Within MS-PBEl, an atomically thin sheet of AuPS2 (space group No. 6) (1-layer) (remark: doubtful) is found to have a conduction band minimum below the vacuum level of 3.67 eV.
As measured, HfS2 (P-3m1) has a band gap of 1.9 eV. Within HSE06+D3(BJ), 1T-HfS2 (space group No. 164) is found to have a computed width of the largest electronic gap close to EF of 1.579 eV and a computed electronic gap between occupied and empty levels of 1.579 eV.
An indium dopant on a germanium site in Cl3GeK (space group No. 11) (1 out of 6) was studied in r²SCAN+D3(BJ), where its total spin magnetic moment of the cell equals 1 μB and its largest local magnetic moment (spin contribution) equals 0.260 μB.
Fe2Pt3W (space group No. 123) was studied in r²SCAN, where its a equals 2.735 Å, its unit-cell edge length c equals 11.56 Å, its crystal density equals 16.92 g/cm³, its average nearest-neighbor distance ⟨dNN⟩ equals 2.706 Å and its mean separation ⟨d⟩ between tungsten and its 12 closest neighbors equals 2.763 Å.
the Al2As2GaP (010) surface (space group No. 44) (5.9 Å thick film) was studied in HSE06@PBE, where its computed direct band gap equals 1.369 eV.
Within r²SCAN, a boron dopant on a nitrogen site in Ba2BiNRh (space group No. 123) (1 out of 6) is found to have a mean density of states in a window of roughly ±0.4 eV centred on EF of 0.487 states/eV per atom.
Within r²SCAN, a silver dopant on a magnesium site in Au2F8Mg (space group No. 14) (1 out of 4) is found to have an a of 5.544 Å, a cell parameter along the b axis of 5.494 Å, a unit-cell edge length c of 10.91 Å, a mean dopant–neighbour distance over the 6 closest atoms of 2.232 Å and a change in average atomic volume of 1.571 %.
The (100) surface of SrPdCuGe2 (space group I-4m2) (6.5 Å film) was studied in BEEF-vdW, where its work function φ equals 3.90 eV.
Within r²SCAN+D3(BJ)-ATM, the Ca3In3Mg2 (010) surface (space group No. 71) (7.4 Å thick film) (remark: doubtful) is found to have a mean density of states in a window of roughly ±0.2 eV centred on EF of 0.761 states/eV per atom.
the BiCuSnTe3 (010) surface (space group No. 11) (8.5 Å thick film) was studied in r²SCAN, where its average nearest-neighbor distance ⟨dNN⟩ equals 2.756 Å, its film thickness measured between the outermost atomic centers equals 6.761 Å and its minimum interatomic distance equals 2.500 Å.
Within HSE, a molybdenum dopant on a tantalum site in γ′-Co3Ta (1 out of 8) is found to have a mean density of states in a window of roughly ±0.4 eV centred on EF of 0.433 states/eV per atom.
Within r²SCAN, PdScSi (space group No. 187) is found to have an a of 4.244 Å, a unit-cell edge length c of 6.373 Å, a crystal density of 5.996 g/cm³, an average nearest-neighbor distance ⟨dNN⟩ of 2.594 Å and a minimum interatomic distance of 2.468 Å.